Calculated properties

crystal & symmetry & method & remark & result \\
\hline
La2Pt4Ga3Sb & P-4m2 & DFT-r2SCAN & - & n(La 5d) per atom summed over filled states 2.0; DOS-weighted average of E − E$_F$ over occupied La 5d states -2.89 eV; n(La 4f) per atom summed over filled states 0.2; DOS-weighted average of E − E$_F$ over occupied La 4f states -2.14 eV; n(Pt 5d) per atom summed over filled states 9.0; DOS-weighted average of E − E$_F$ over occupied Pt 5d states -3.68 eV \\
NbV3C2P2 & P3m1 & DFT-r2SCAN & - & mean ε2 over 800–2500 nm (interband only, no Drude term) 38 \\
Br$_6$CdU & C2/m & r²SCAN+rVV10 & - & electron density-of-states effective mass 6.4 m_e; conduction-band effective DOS at 300 K 4.1e+20 cm⁻³; energy of the next same-spin conduction band above the lowest conduction band 0.02 eV; absolute energy difference between the majority- and minority-spin conduction band edges 0.87 eV; hole effective mass m$_h$* 10 m_e; density of states effective mass of holes 5.3 m_e \\
H$_8$KN$_4$Yb & C2/c & DFT-HSE06 & - & calculated E$_g$ 4.02 eV \\
CaGaRh & P4/nmm & DFT-r2SCAN & metallic, and in good metals electrons carry most of the heat & B/G 1.63; longitudinal wave velocity 4.39 km/s; sound velocity v$_T$ (shear mode) 2.55 km/s; average speed of sound 2.83 km/s; Debye temp. 305 K; minimum lattice thermal conductivity κ$_{min}$ 0.69 W/(m K) \\
ClFIU & R3m & r²SCAN+rVV10 & - & n(Cl 3p) per atom summed over filled states 5.4; Cl 3p-band center vs. VBM (occupied states) -4.83 eV; n(F 2p) per atom summed over filled states 5.4; F 2p-band center vs. VBM (occupied states) -7.43 eV \\
AlSbSe$_4$ & C2/m & r²SCAN+rVV10 & - & compression modulus 33 GPa \\
GeLa$_2$O$_2$S$_3$ & Pnma & DFT-r2SCAN & - & E$_{form}$ -2.38 eV/atom \\
Cl$_6$KTlU & P$\bar{3}$1c & r²SCAN+U & - & net magnetic moment μ 0.22 μ_B/atom \\
C10H6Cl4GaNSe2 & P-1 & r²SCAN+rVV10 & - & conduction-band effective mass 5.10 m_e \\
C$_{22}$H$_{28}$N$_2$O$_2$S$_2$ & C2 & r²SCAN+rVV10 shifted to the HSE06 gap & - & direct absorption edge (α = 1 μm⁻¹) 4.90 eV; calculated offset of the absorption onset above the band gap 0.68 eV; direct absorption edge (α = 10 μm⁻¹) 5.89 eV; optical absorption coefficient for vertical transitions at a wavelength of 589 nm 0.00 per μm; theoretical maximum power conversion efficiency of a 0.5 μm thick solar cell from direct absorption 0.0 % \\
NiO$_6$Pt$_3$ & Cmmm & DFT-HSE06 & - & calculated min. direct gap 1.15 eV; calculated fundamental gap including spin–orbit effects 1.03 eV \\